DFT results

HSE06 with spin-orbit coupling gives AuSbTe (Pc) a spin splitting at the bottom of the conduction band with the HSE06 hybrid functional of 40 meV, a HSE06 band gap including spin-orbit coupling of 0.53 eV, a VBM spin splitting (HSE06) of 188 meV, a direct–fundamental bandgap difference ΔE$_{g}$ in HSE06 with SOC of 0.29 eV and a valence-band-edge valley splitting calculated with HSE06 of 188 meV.
HSE06 with spin-orbit coupling gives AtBaH (P$\bar{6}$m2, no. 187) a spin splitting at the bottom of the conduction band with the HSE06 hybrid functional of 0.000 meV, a HSE06 band gap including spin-orbit coupling of 3.29 eV, a VBM spin splitting (HSE06) of 0.000 meV, an α$_{R}$ (CBM, HSE06) of 0.00 eV Å, a Rashba parameter at the valence band maximum (HSE06) of 0.00 eV Å and a direct–fundamental bandgap difference ΔE$_{g}$ in HSE06 with SOC of 0.19 eV.
HSE06 with spin-orbit coupling gives AgAs$_{2}$BiS$_{6}$ (P312, no. 149) a spin splitting at the bottom of the conduction band with the HSE06 hybrid functional of 482 meV, a HSE06 band gap including spin-orbit coupling of 1.96 eV, a VBM spin splitting (HSE06) of 12 meV, a direct–fundamental bandgap difference ΔE$_{g}$ in HSE06 with SOC of 0.18 eV and a valence-band-edge valley splitting calculated with HSE06 of 12 meV.
HSE06 with spin-orbit coupling gives AsBeCa$_{2}$P (Cmc2$_{1}$, no. 36) a spin splitting at the bottom of the conduction band with the HSE06 hybrid functional of 3 meV, a HSE06 band gap including spin-orbit coupling of 0.25 eV, a HSE06 VB-edge uniaxial spin fraction of 99 %, a VBM spin splitting (HSE06) of 3 meV, a Rashba parameter at the valence band maximum (HSE06) of 0.28 eV Å and a direct–fundamental bandgap difference ΔE$_{g}$ in HSE06 with SOC of 1.15 eV.
HSE06 with spin-orbit coupling gives GeHg$_{2}$Li$_{2}$Te$_{5}$ (C2, no. 5) a spin splitting at the bottom of the conduction band with the HSE06 hybrid functional of 3 meV, an α$_{R}$ (CBM, HSE06) of 0.27 eV Å, a fraction of the CBM spin texture along a single axis (HSE06) of 57 %, an overall single-axis fraction of the CBM spin texture (HSE06) of 57 %, a valence-band-edge valley splitting calculated with HSE06 of 0.000 meV and a direct–fundamental bandgap difference ΔE$_{g}$ in HSE06 with SOC of 0.00 eV.
HSE06 with spin-orbit coupling gives BrHISc (Cmc2$_{1}$, no. 36) a spin splitting at the bottom of the conduction band with the HSE06 hybrid functional of 19 meV, a HSE06 band gap including spin-orbit coupling of 2.92 eV, a VBM spin splitting (HSE06) of 0.000 meV, a Rashba parameter at the valence band maximum (HSE06) of 0.00 eV Å, a direct–fundamental bandgap difference ΔE$_{g}$ in HSE06 with SOC of 0.29 eV and a valence-band-edge valley splitting calculated with HSE06 of 0.000 meV.
HSE06 with spin-orbit coupling predicts that Cd2PI (Pmc21) has a spin splitting at the bottom of the conduction band with the HSE06 hybrid functional of 0.000 meV, a HSE06 band gap including spin-orbit coupling of 2.20 eV, a HSE06 VB-edge uniaxial spin fraction of 99 %, a VBM spin splitting (HSE06) of 0.000 meV, an α$_{R}$ (CBM, HSE06) of 0.02 eV Å and a Rashba parameter at the valence band maximum (HSE06) of 0.15 eV Å.
HSE06 with spin-orbit coupling predicts that I$_{3}$PPbZn$_{2}$ (Pm, no. 6) has a spin splitting at the bottom of the conduction band with the HSE06 hybrid functional of 361 meV, a HSE06 band gap including spin-orbit coupling of 1.81 eV, a HSE06 VB-edge uniaxial spin fraction of 96 %, a VBM spin splitting (HSE06) of 208 meV, a Rashba parameter at the valence band maximum (HSE06) of 1.45 eV Å and a direct–fundamental bandgap difference ΔE$_{g}$ in HSE06 with SOC of 0.49 eV.
HSE06 with spin-orbit coupling predicts that HgS$_{4}$TaW (Amm2, no. 38) has a spin splitting at the bottom of the conduction band with the HSE06 hybrid functional of 43 meV, a HSE06 band gap including spin-orbit coupling of 0.10 eV, a VBM spin splitting (HSE06) of 412 meV, a direct–fundamental bandgap difference ΔE$_{g}$ in HSE06 with SOC of 0.18 eV and a valence-band-edge valley splitting calculated with HSE06 of 412 meV.
HSE06 with spin-orbit coupling predicts that AuSSb (Pca2$_{1}$, no. 29) has a spin splitting at the bottom of the conduction band with the HSE06 hybrid functional of 47 meV, a HSE06 band gap including spin-orbit coupling of 0.56 eV, a VBM spin splitting (HSE06) of 142 meV, a direct–fundamental bandgap difference ΔE$_{g}$ in HSE06 with SOC of 0.29 eV and a valence-band-edge valley splitting calculated with HSE06 of 142 meV.
HSE06 with spin-orbit coupling gives La2Bi3Te3I9 (Cm) a spin splitting at the bottom of the conduction band with the HSE06 hybrid functional of 147 meV, a HSE06 k-linear spin-splitting coefficient at the CBM of 1.90 eV Å, a proportion of Rashba-type spin texture at the CB edge calculated with HSE06 of 99 %, a fraction of the CBM spin texture along a single axis (HSE06) of 50 %, an overall single-axis fraction of the CBM spin texture (HSE06) of 50 % and a valence-band-edge valley splitting calculated with HSE06 of 0.000 meV.
HSE06 with spin-orbit coupling predicts that AgAuTe (Cmcm, no. 63) has a spin splitting at the bottom of the conduction band with the HSE06 hybrid functional of 0.000 meV, a HSE06 band gap including spin-orbit coupling of 0.39 eV, a VBM spin splitting (HSE06) of 0.000 meV, an α$_{R}$ (CBM, HSE06) of 0.00 eV Å, a Rashba parameter at the valence band maximum (HSE06) of 0.00 eV Å and a direct–fundamental bandgap difference ΔE$_{g}$ in HSE06 with SOC of 0.43 eV.
HSE06 with spin-orbit coupling predicts that Cs$_{4}$O$_{5}$Te (I4, no. 79) has a spin splitting at the bottom of the conduction band with the HSE06 hybrid functional of 0.000 meV, a HSE06 band gap including spin-orbit coupling of 3.41 eV, a VBM spin splitting (HSE06) of 0.000 meV, an α$_{R}$ (CBM, HSE06) of 0.01 eV Å, a Rashba parameter at the valence band maximum (HSE06) of 0.00 eV Å and a direct–fundamental bandgap difference ΔE$_{g}$ in HSE06 with SOC of 0.00 eV.
HSE06 with spin-orbit coupling gives AgHg$_{4}$ITe$_{4}$ (Cm, no. 8) a spin splitting at the bottom of the conduction band with the HSE06 hybrid functional of 66 meV, an α$_{R}$ (CBM, HSE06) of 1.93 eV Å, a fraction of the CBM spin texture along a single axis (HSE06) of 82 %, an overall single-axis fraction of the CBM spin texture (HSE06) of 81 %, a valence-band-edge valley splitting calculated with HSE06 of 0.000 meV and a direct–fundamental bandgap difference ΔE$_{g}$ in HSE06 with SOC of 0.00 eV.
HSE06 with spin-orbit coupling gives HLiMoN$_{2}$ (P3m1, no. 156) a spin splitting at the bottom of the conduction band with the HSE06 hybrid functional of 11 meV, a HSE06 band gap including spin-orbit coupling of 0.35 eV, a VBM spin splitting (HSE06) of 0.000 meV, a Rashba parameter at the valence band maximum (HSE06) of 0.01 eV Å, a direct–fundamental bandgap difference ΔE$_{g}$ in HSE06 with SOC of 0.76 eV and a valence-band-edge valley splitting calculated with HSE06 of 0.000 meV.
HSE06 with spin-orbit coupling predicts that Cl$_{14}$Po$_{3}$Zr$_{3}$ (P2, no. 3) has a spin splitting at the bottom of the conduction band with the HSE06 hybrid functional of 262 meV, a HSE06 k-linear spin-splitting coefficient at the CBM of 2.00 eV Å, a proportion of Rashba-type spin texture at the CB edge calculated with HSE06 of 0.0 %, a fraction of the CBM spin texture along a single axis (HSE06) of 100 %, an overall single-axis fraction of the CBM spin texture (HSE06) of 100 % and a valence-band-edge valley splitting calculated with HSE06 of 0.000 meV.